First-principles data

At the r²SCAN+rVV10 with HSE06 band edges level, a C dopant on a N site (C$_{N}$) in rhombohedral ZrNBr (zirconium nitride bromide) [R-3m, rhombohedral] (remark: further charges may be stable) shows a (3+/2+) defect level above the top of the valence band of 0.25 eV, a (3+/2+) defect level below the bottom of the conduction band of 2.11 eV, a (2+/0) defect level above the top of the valence band of 0.89 eV, a (2+/0) defect level below the bottom of the conduction band of 1.47 eV, an acceptor ionization energy (0/-) of 0.90 eV and a (0/-) defect level below the bottom of the conduction band of 1.47 eV.

According to HSE06, F on O's site in Cd3(AsO4)2 [P21/c] (site 4e at 0.12 0.56 0.11) has a (+/-) defect level above the top of the valence band of 3.06 eV and a (+/-) defect level below the bottom of the conduction band of 0.44 eV.

According to HSE06, a F self-interstitial (F$_{i}$) in monoclinic SrYF$_{5}$ [C2/c, monoclinic] has a (+/0) defect level above the top of the valence band of 0.80 eV, a donor ionization energy (+/0) of 8.69 eV, an acceptor ionization energy (0/-) of 2.04 eV and a (0/-) defect level below the bottom of the conduction band of 7.45 eV.

At the r²SCAN with HSE06 band edges level, Si vacancy in Cu2MgSiS4 [Pmn21] shows a (2+/+) defect level above the top of the valence band of 0.49 eV, a (2+/+) defect level below the bottom of the conduction band of 2.58 eV, a (2-/3-) defect level above the top of the valence band of 1.98 eV, a (2-/3-) defect level below the bottom of the conduction band of 1.08 eV, a (3-/4-) defect level above the top of the valence band of 2.74 eV and a (3-/4-) defect level below the bottom of the conduction band of 0.33 eV.

At the r²SCAN with HSE06 band edges level, Si on Al's site in SrAl2S4 [Fddd] (site 32h at 0.12 0.26 0.75) (remark: further charges may be stable) shows a (+/-) defect level above the top of the valence band of 3.53 eV, a (+/-) defect level below the bottom of the conduction band of 1.28 eV, a (-/3-) defect level above the top of the valence band of 4.75 eV and a (-/3-) defect level below the bottom of the conduction band of 0.06 eV.

According to DD-RSH-CAM, Li on Mg's site in MgGeSb2 [I-42d] has an acceptor ionization energy (0/-) of 0.02 eV and a (0/-) defect level below the bottom of the conduction band of 1.05 eV.

According to DD-RSH-CAM, C on O's site in RbSn2(PO4)3 [R-3] (site 18f at 0.04 0.22 0.2) has a (2+/0) defect level above the top of the valence band of 5.00 eV, a (2+/0) defect level below the bottom of the conduction band of 3.32 eV, an acceptor ionization energy (0/-) of 5.15 eV, a (0/-) defect level below the bottom of the conduction band of 3.17 eV, a (-/2-) defect level above the top of the valence band of 6.71 eV and a (-/2-) defect level below the bottom of the conduction band of 1.60 eV.

At the HSE06 level, La on Sr's site in SrZrO3 [Pnma] (remark: further charges may be stable) shows a (+/0) defect level above the top of the valence band of 5.31 eV and a donor ionization energy (+/0) of 0.00 eV.

According to HSE06, Na on Ca's site next to interstitial H in CaF2 [Fm-3m] has a (+/0) defect level above the top of the valence band of 0.76 eV, a donor ionization energy (+/0) of 8.69 eV, a (0/2-) defect level above the top of the valence band of 6.75 eV and a (0/2-) defect level below the bottom of the conduction band of 2.70 eV.

According to r²SCAN with HSE06 band edges, a S dopant on a F site (S$_{F}$) in hexagonal YF$_{3}$ (yttrium trifluoride) [P6$_{3}$/m, hexagonal] (remark: further charges may be stable) has an acceptor ionization energy (0/-) of 5.21 eV and a (0/-) defect level below the bottom of the conduction band of 5.22 eV.

At the r²SCAN+rVV10 with HSE06 band edges level, Cl on O's site in C16H16O5S [P-1] (site 2i at 0.1 0.23 0.45) (remark: further charges may be stable) shows a (+/0) defect level above the top of the valence band of 1.06 eV and a donor ionization energy (+/0) of 2.74 eV.

According to r²SCAN with HSE06 band edges, As on Se's site in FeSbSe [P21/c] (remark: Its formation energy is below zero at every Fermi level, so either the crystal takes up this defect in bulk, or a competing phase that would limit it isn't listed) has an acceptor ionization energy (0/-) of 0.74 eV and a (0/-) defect level below the bottom of the conduction band of 0.43 eV.

According to DD-RSH-CAM, Li on Mg's site in MgZn3Se4 [I-42m] (remark: further charges may be stable) has a (+/-) defect level above the top of the valence band of 0.58 eV and a (+/-) defect level below the bottom of the conduction band of 2.80 eV.

At the HSE06 level, a Te vacancy (V$_{Te}$) in tetragonal Ag$_{2}$InGaTe$_{4}$ [I-4, tetragonal] (remark: further charges may be stable) shows a (2+/0) defect level above the top of the valence band of 0.33 eV, a (2+/0) defect level below the bottom of the conduction band of 0.80 eV, a (0/2-) defect level above the top of the valence band of 0.87 eV and a (0/2-) defect level below the bottom of the conduction band of 0.26 eV.

According to r²SCAN with HSE06 band edges, a Si dopant on a Ga site (Si$_{Ga}$) in cubic ordered In$_{0.75}$Ga$_{0.25}$P [P-43m, cubic] has a (+/0) defect level above the top of the valence band of 1.56 eV and a donor ionization energy (+/0) of 0.01 eV.

At the HSE06 level, a Cr vacancy (V$_{Cr}$) in monoclinic C$_{9}$H$_{6}$CrO$_{3}$ ((benzene)tricarbonylchromium) [P2$_{1}$/m, monoclinic] shows an acceptor ionization energy (0/-) of 1.33 eV, a (0/-) defect level below the bottom of the conduction band of 2.85 eV, a (-/2-) defect level above the top of the valence band of 3.61 eV and a (-/2-) defect level below the bottom of the conduction band of 0.56 eV.